{"formula": "CO2 (carbon dioxide)", "sg": "P3121, trigonal", "case": "(0001) surface plane, 6.1 Å film", "xc": "DFT (PBEsol)", "electron affinity [eV]": 4.1}